an O vacancy with 2 neighboring O replaced by 2 N, near the a-HfO2/a-In2O3 interface (distance from interface 1 into the amorphous HfO2: 1.0 Å) was studied in r2SCAN (remark: one site in one model; one charge is only metastable; involves a charge at which two N have bonded as N2 or its anion; the defect moves or rebonds away from this site; includes a wider rearrangement of the stack; an unsure charge correction; its depth differs with its charge; the same calculation in HSE06 missed its lab check), where its transition level above valence band of amorphous In2O3 (+5/+2) equals 1.80 eV.